Computed values

At the DFT-r2SCAN level, an O atom (bonded to 2 Ga and 1 Zn; 3.04 Å from the defect) at an O vacancy holding two H (charge +2; as one H on metal and a hydroxyl; the missing O was bonded to 3 In and 1 Zn; nearest metals In at 2.0 Å, In at 2.3 Å, In at 2.4 Å, Zn at 2.4 Å and Zn at 3.0 Å) in amorphous form of InGaZnO4 (remark: such values missed their lab check; a learned potential made the glass) shows a quadrupole coupling C_Q of ¹⁷O of 4.36 MHz and a field-gradient asymmetry η of 0.47.

According to r2SCAN-D4/SMD//B3LYP-D4 with no outer waters, the aqueous conversion of [Ti(C7H5O2)(OH)3(H2O)2] (distorted octahedral, singlet, ligand bound by 1 carboxyl O) to [Ti(C7H5O2)(OH)3] (trigonal bipyramidal, singlet, ligand bound by 2 carboxyl O) (balanced by liquid water; ligand, in any protonation state: benzoate) (remark: not checked against measurements) has a standard Gibbs energy change at 25 °C of 2.7 kJ/mol.

According to PBEsol on HSE06 geometries, the point defect v_Zn in wurtzite zinc oxide (charge 0, spin 1, about Cs symmetry, nucleus: O with 4 Zn at 1.95 to 1.99 Å, 3.02 Å from the atom with the most spin, mean of 2 alike) has an isotropic ¹⁷O hyperfine coupling a of -0.63 MHz, an axial ¹⁷O hyperfine coupling b (A∥ = a + 2b) of -3.37 MHz, a quadrupole coupling eQVzz/h of ¹⁷O of -0.51 MHz and a net spin on the atom (in its Voronoi cell) of 0.043 electrons.

At the HISS level, vanadium substituting for Hf in monoclinic hafnium oxide (total magnetic moment 1 μB for q = 0 and 2 μB for q = -1) (remark: the host also self-traps holes; from an extrapolated curve; such barriers missed their lab check, and real ones can be far lower) shows a classical capture barrier from the configuration-coordinate curves (hole capture at charge -1) of 0.52 eV.

At the BEEF-vdW on rescaled rev-vdW-DF2 geometries level, I substituting for one Si atom at a depth of 0.4 Å in Si-terminated TaSi2(10-12) (off-site relaxation of I) (remark: the same calculation in rev-vdW-DF2 missed its lab check on pure metals) shows a substitution energy (I taken from gaseous HI minus ½ H2, Si returned to solid Si) of -1.11 eV and a segregation energy (from the like site 4.2 Å deep, negative if this site is favored) of -5.15 eV.

According to DFT-HSE06, the point defect Hf_Ge in diamond-cubic germanium (space group Fd-3m) (neutral charge state, relaxed off-site Hf, interstitial-vacancy-like configuration) (remark: rough, as its electronic state depends on the k-points) has a distance from Hf to Ge (the 10th nearest Ge among the neighbors of Hf and of its starting site) of 4.24 Å and a stretching force constant between Hf and Ge (the 10th nearest Ge among the neighbors of Hf and of its starting site) of 0.3 eV/Å².

At the r2SCAN-D4/SMD//B3LYP-D4 level, Si–N bond cleavage in the silicon nitride cluster model Si(NHSiH3)2F-NHSiH3 by two HF molecules in aqueous solution (3 additional explicit water molecules, 1 M preassociated etchant, alternative associative pathway, not the lowest path found) (remark: this method missed its lab check; ωB97M-V's Si-N barriers are far below those from measured etch rates) shows a Gibbs energy barrier at 25 °C (largest rise from the reactants or any minimum reached first) of 46.0 kJ/mol.

According to PBEsol on HSE06 geometries, the N_O–N_O center in β-gallium oxide (space group C2/m) (charge -1, spin 1/2, on the O site with 3 Ga at a mean 1.87 Å and the O site with 3 Ga at a mean 1.87 Å, about C2h symmetry, nucleus: O with 3 Ga at 1.86 to 1.94 Å, 3.07 Å from the atom with the most spin, mean of 4 alike) (remark: this charge is never the stable one) has an isotropic ¹⁷O hyperfine coupling a of -2.13 MHz, an axial ¹⁷O hyperfine coupling b (A∥ = a + 2b) of -1.29 MHz, a quadrupole coupling eQVzz/h of ¹⁷O of 5.18 MHz and a net spin on the atom (in its Voronoi cell) of 0.007 electrons.

At the r2SCAN ΔSCF on r2SCAN+rVV10 geometries level, a Cl atom (in C2H6ClSi; bonded to Si, and to Ru of the surface) of reacted SiMe2Cl2 (split into C2H6ClSi (on O and Ru) and Cl (on Ru)) on Ru(0001)-p(2×2)-O (θ = 1/4, hcp sites) (adsorbed at an areal density of 0.99/nm²) (remark: not checked against measurements; other products may be lower) shows a core-level Cl 2p3/2 binding-energy shift (relative to Cl bonded to Si in gaseous SiMe2Cl2, after adding the adsorbate-free surface's work function) of -1.06 eV, an initial-state part of the Cl 2p3/2 shift (relative to Cl bonded to Si in gaseous SiMe2Cl2, after adding the adsorbate-free surface's work function) of 1.40 eV and a final-state (screening) part of the Cl 2p3/2 shift (relative to Cl bonded to Si in gaseous SiMe2Cl2, after adding the adsorbate-free surface's work function) of -2.46 eV.

According to LDA on r2SCAN+rVV10 geometries, the 180° domain wall on the (110) plane in tetragonal KNbO3 (ε_xx = ε_yy = -1%, polar axis along z) (remark: not checked against measurements; the path didn't fully converge; may not be converged with the cell's length) has a barrier for the whole wall to move one step of 57.8 mJ/m².

At the r2SCAN molecular dynamics level, one impact of a neutral 25 eV H atom on a-SiO2 (free OH areal density 1.4 nm⁻²) (incident along the normal, aimed at a point 0.1 Å from the highest Si atom, on a line that passes 1.28 Å from O at the top and 1.96 Å from H 0.1 Å above the top, slab at 0 K, depths below the host's highest atom, negative above it) (remark: the pseudopotentials make the closest collision's repulsion too low; one trajectory, not a mean; a learned potential made the glass) shows a depth of the projectile (at 0.1 fs) of -2.51 Å, a depth of the projectile (at 1 fs) of -1.88 Å, a depth of the projectile (at 2 fs) of -1.25 Å, a depth of the projectile (at 2.9 fs) of -0.63 Å, a depth of the projectile (at 3.9 fs) of 0.00 Å and a depth of the projectile (at 4.6 fs) of 0.28 Å.

According to rev-vdW-DF2, the reaction Mo(N(CH3)2)4* + O* → Mo(CH3NCH2)(N(CH3)2)3* + OH* on Mo(110) (remark: this method missed its lab check) has an activation barrier from the separately adsorbed reactants of 1.25 eV.

At the DFT-HSE06 level, a vacant O site near the interface of the HfO2/SiO2 stack on the (001) face of Si (1.1 Å into the amorphous HfO2 from interface 2, the first interface of SiO2 with HfO2, total charge +1, reaction: H in the O vacancy → the vacancy + H on a nearby anion) (remark: one path at one site in one model; the products have a lower arrangement; not checked against measurements) shows a reverse barrier of 0.46 eV and a reaction energy (final less initial state) of 2.59 eV.

At the r2SCAN+rVV10//rev-vdW-DF2 level, CH3CHCHC adsorbed on N/Ti-terminated TiN(100) (remark: the same calculation in rev-vdW-DF2 missed its lab check) shows a formation energy (against CH4(g) and H2(g)) of 5.32 eV.

According to HSE06 on r2SCAN+rVV10 geometries, polar Pca2₁ Hf0.5Zr0.5O2 containing Y on 6.25% of cation sites together with compensating O-site vacancies on 1.56% of O sites ((111) film biaxially strained by +1%, one Hf15Zr15Y2O63 SQS, P reversal in 32 f.u., lowest path found, path unconstrained) has a computed band gap (at the transition state) of 5.33 eV.

At the HSE06-D3(BJ)//r2SCAN+rVV10 level, the reaction Si-H* + GeH4 → Si-GeH3* + H2 on (110)-oriented silicon terminated with one hydrogen per topmost surface atom (surface cell area 1.25 nm²) (remark: r2SCAN+rVV10 missed its lab check on barriers) shows an activation barrier (from the adsorbed state) of 2.42 eV and a transition-state energy (relative to the separated reactants) of 2.21 eV.

According to r2SCAN on r2SCAN+rVV10 geometries, an unsupported ultrathin film of alpha-phase Al2O3 (corundum, R-3c) consisting of 8 cation layers parallel to (0001) (indices for (a, b, c) = (4.8, 4.8, 13.0) Å, 1 H2O(ads) per 20 Å² on each side) (remark: the same calculation in r2SCAN+rVV10 missed its lab check) has a surface energy (mean of both faces, relative to the crystal and free H2O at 0 K) of 0.54 J/m² and an energy change from the bare film (per H2O taken up, negative if favorable) of -1.677 eV.

According to rev-vdW-DF2, Ni/NiAl(110) (single adatom, bare surface) (remark: the same calculation in r2SCAN+rVV10 missed its lab check on barriers) has a hopping diffusion barrier in the easiest direction of 0.418 eV.

At the r2SCAN ΔSCF on HSE06 geometries level, the mean line of the regular In atoms inside the In0.5Al0.5As in a stack of epitaxial In0.5Al0.5As constrained to the in-plane lattice of its In0.5Ga0.5As(001) substrate (remark: one small model of the interface; the alloy is an ordered stand-in; includes this model's interface dipole) shows a difference of the In 3d binding energy from that of gaseous InCl3 (the solid's counted from the valence band maximum of In0.5Ga0.5As, and the gas's from the vacuum level) of -9.19 eV.

According to transition-state theory on r2SCAN+rVV10, the reaction Zr(NMe2)4 → Zr(NMe2)3* + NMe2* (Zr(NMe2)4 = tetrakis(dimethylamido)zirconium) at a full inhibitor layer of acetic acid (bound by AcOH → C2H3O2* + ½ H2; 6.7 per nm²) on Cu(111) (clean surface) (in-plane cell area 1.48 nm², pressure of the gas 10 Pa) (remark: not checked against measurements; an unconfirmed saddle; the inhibitors move aside, over an unknown barrier; with estimated vibrations) has a log10 of the prefactor of the reaction from the adsorbed state in s⁻¹ (250 °C) of 9.2 and a log10 of the rate constant of the reaction from the adsorbed state in s⁻¹ (250 °C) of -3.5.

At the r2SCAN+rVV10 level, initially bare bixbyite In2O3(111), after adsorbing 10.1 HCl per nm² (1.78 nm² cell) (remark: a rebuilt layer, which a real surface needn't reach) shows a highest occupied level of the slab's upper half (relative to vacuum) of -7.84 eV and a lowest unoccupied level of the slab's upper half (relative to vacuum) of -5.61 eV.

According to B2GP-PLYP-D3(BJ)//ωB97X-D3(BJ), the gas-phase electron-impact dissociative ionization e + NH2Cl → NH2⁺ + Cl + 2e (remark: not checked against measurements) has a thermochemical threshold energy at 0 K of 13.52 eV.

At the PBE0-D3(BJ)//ωB97X-D3(BJ) level, the gas-phase dissociative ionization e⁻ + GeMe2I → GeMe2⁺ + I + 2 e⁻ (remark: not checked against measurements) shows a thermochemical threshold energy at 0 K of 9.82 eV.

According to DFT-r2SCAN, an O atom (bonded to 2 In and 2 Ga; 3.07 Å from the defect) at interstitial H (charge +1; as a hydroxyl; nearest metals In at 2.5 Å, In at 2.6 Å, In at 2.8 Å, Ga at 3.1 Å and In at 3.1 Å) in a-InGaZnO (In:Ga:Zn = 4:1:1) (remark: not checked against measurements; a learned potential made the glass; without the cell's charged background, about 0.2 eV higher per unit of positive charge; with the core hole its sign may differ) has an initial-state O 1s binding-energy shift (relative to its element's mean in the defect-free film) of 0.27 eV and an initial-state O 1s binding-energy shift (relative to the same atom without the defect) of 0.12 eV.